First-principles data

atomic O on the Al/Ru-terminated RuAl(110) surface, 1.3 O atoms/nm², most stable site; rev-vdW-DF2; height of O above the clean surface's top atoms 1.09 Å; distance from O to the nearest Al 1.80 Å; distance from O to the nearest Ru 2.03 Å; Bader charge of O -1.15 e
O/Ti(0001), O areal density 1.9 nm⁻², minimum-energy site; rev-vdW-DF2 (remark: magnetic, but relaxed without spin); height of O above the clean surface's top atoms 1.10 Å; distance from O to the nearest Ti 1.93 Å; Bader charge of O -1.23 e
O occupying an interstitial site under the (131) surface of TiSi2 in the C54 structure with mixed Si/Ti termination, axes a < b < c, the most weakly bound atom of an adsorbed layer of 9.5 O atoms/nm² (7 per cell), with the others left on the surface, most stable site 2.15 to 4.3 Å deep; rev-vdW-DF2; height of O above the clean surface's top atoms -2.74 Å; distance from O to the nearest Si 1.81 Å; distance from O to the nearest Ti 1.99 Å; distance from O to the nearest other O of the layer 4.34 Å; Bader charge of O -1.60 e
transition state for diffusion of O into the ferromagnetic Co(0001) surface, O overlayer of 4.2 nm⁻² (2/cell), least-bound adatom between its lowest-energy sites at depth ≤ 2.15 Å and at 2.15–4.3 Å, the rest remaining on the surface; rev-vdW-DF2; height of O above the clean surface's top atoms -1.75 Å; distance from O to the nearest Co 1.75 Å; distance from O to the nearest other O of the layer 4.84 Å; Bader charge of O -0.95 e; change in the slab's magnetic moment -0.8 μB